CuAu-ordered GaAlAs2 in P-4m2, Rh on Ga's site, an ordered alloy; r2SCAN (remark: this charge state isn't settled); shortest Rh–As bond length, q = 0 2.41 Å; displacement of Rh from the lattice site in charge state 0 0.01 Å; shortest Rh–As bond length, q = -1 2.44 Å; displacement of Rh from the lattice site in charge state -1 0.02 Å